[DFT-PBEsol] Y2MgCa (space group P4mm), Zr_Ca defect, 1 in 8: substitution energy E_sub = 0.76 eV
[DFT (r2SCAN)] PtRu3GeSi3, (110)-cut slab, about 11 Å thick, with V for the outermost Si: electronic DOS in a window of about ±0.2 eV centered on the Fermi energy = 0.485 states/eV per atom, spin polarization near the Fermi level = 24.56 %, maximum local spin moment = 1.681 Bohr magnetons
[DFT-PBEsol] Al5CuRu4 (space group P4/mmm): elastic stiffness constant C33 = 320.9 GPa, elastic stiffness constant C44 = 117.7 GPa, Poisson's ratio from the Hill-averaged bulk and shear moduli = 0.273, vL (polycrystal) = 6.635 km/s, aggregate shear-wave velocity VS = 3.708 km/s, θD from elastic constants = 520.8 K
[DFT-PBEsol] Ca3Cu4 (space group R-3), neutral N interstitial, 28-atom cell, Cu-rich: E_form = -0.66 eV